Calculated properties

Calculations on TaTiWC3 (#44) with LDA (remark: doubtful: it includes the strain energy of another functional's geometry) yield a ΔEf of -0.60 eV atom⁻¹.
Calculations on MoPb2 (P6422) (-2.25% uniaxial strain along [1-100], other dimensions held) with PBE yield a strain-induced change in total energy of 4.922 meV per atom and an axial stress under uniaxial loading (tensile positive) of -3.264 GPa.
With AM05, we obtain for α-elemental boron (#166) (uniaxial [1-100] strain of +1.5%) (remark: without LO-TO splitting) a highest-frequency Γ mode without LO–TO splitting of 1178 1/cm.
With PET-OMAD-S (machine-learned potential), we obtain for HfPd2 (#139) a wavenumber of the lowest-lying optical phonon at the Brillouin zone centre (negative if imaginary) of 130.8 1/cm.